First-principles data

With transition-state theory on r²SCAN+rVV10, we obtain for the reaction O-H* + Ru(EtCp)(dmpd) → O-Ru(dmpd)* + EtCpH (Ru(EtCp)(dmpd) = (2,4-dimethylpentadienyl)(ethylcyclopentadienyl)ruthenium) on methylated amorphous SiO2 (a model of SiOCH), with 2.8 Si-CH3 and 1.4 OH per nm² (1.45 nm² cell, gas at 10 Pa) (remark: this method missed its lab check on sticking probabilities; one patch of a glass that a learned potential made; the slab may have a lower form) a base-10 logarithm of the Arrhenius A factor for reaction from the adsorbed precursor state in s⁻¹ at 250 °C of 12.5 and a log10(k/s⁻¹) from the adsorbed state at 250 °C of -4.6.
Calculations on the reaction MoO2Cl2 → MoO2Cl* + Cl* on amino-functionalized HfO$_{2}$(001) (monoclinic phase, μ-NH$_{2}$ coverage 3.8/nm², μ-OH coverage 3.8/nm²) (supercell area 1.06 nm², p$_{gas}$ = 10 Pa) with transition-state theory on r²SCAN+rVV10 (remark: this method missed its lab check on sticking probabilities; a lower path may exist; the slab has a lower form) yield a base-10 logarithm of the Arrhenius A factor for reaction from the adsorbed precursor state in s⁻¹ at 250 °C of 13.1 and a log10(k/s⁻¹) from the adsorbed state at 250 °C of 5.7.
Calculations on the reaction Hf(NMe2)4 → Hf(NMe2)3* + NMe2* (Hf(NMe2)4 = tetrakis(dimethylamido)hafnium) at a full inhibitor layer of tris(dimethylamino)(methyl)silane (bound by SiMe(NMe2)3 → SiC5H15N2* + C2H6N*; 1.3 per nm²) on bare W(110) (1.48 nm² cell, gas at 10 Pa) with transition-state theory on r²SCAN+rVV10 (remark: not checked against measurements; the inhibitors move aside, over an unknown barrier; with estimated vibrations) yield a base-10 logarithm of the Arrhenius A factor for reaction from the adsorbed precursor state in s⁻¹ at 250 °C of 8.2 and a log10(k/s⁻¹) from the adsorbed state at 250 °C of -17.8.
Calculations on the reaction [C2H6N]* + Ru(cymene)(chd) → [C2H6N]Ru(cymene)* + chd (Ru(cymene)(chd) = (1,3-cyclohexadiene)(p-cymene)ruthenium) at a full inhibitor layer of bis(dimethylamino)dimethylsilane (bound by SiMe2(NMe2)2 → SiC4H12N* + C2H6N*; 1.1 per nm²) on TiN(100) (clean surface) (supercell area 1.78 nm², p$_{gas}$ = 10 Pa) with transition-state theory on r²SCAN+rVV10 (remark: not checked against measurements; from a constrained structure, not a true saddle; with estimated vibrations) yield a base-10 logarithm of the Arrhenius A factor for reaction from the adsorbed precursor state in s⁻¹ at 250 °C of 12.6 and a log10(k/s⁻¹) from the adsorbed state at 250 °C of -14.7.
Calculations on the reaction [C6H5N]H* + Al(iBu)3 → [C6H5N]Al(iBu)2* + isobutane (Al(iBu)3 = triisobutylaluminium) at a full inhibitor layer of aniline (bound by aniline → C6H6N* + ½ H2; 5.4 per nm²) on bare Cu(111) (1.48 nm² cell, gas at 10 Pa) with transition-state theory on r²SCAN+rVV10 (remark: not checked against measurements; a lower path may exist; from a constrained structure, not a true saddle; with estimated vibrations) yield a base-10 logarithm of the Arrhenius A factor for reaction from the adsorbed precursor state in s⁻¹ at 250 °C of 13.3 and a log10(k/s⁻¹) from the adsorbed state at 250 °C of -43.1.